Computed values

ordered Al₀.₇₅Ga₀.₂₅As [P4̄3m] by DFT-PBE -> energy of mixing from GaAs and AlAs in the F-43m structure 2.133 meV/atom
luzonite AlGa3As4 [P-43m] by DFT-PBE -> energy of mixing from GaAs and AlAs in the F-43m structure 2.331 meV/atom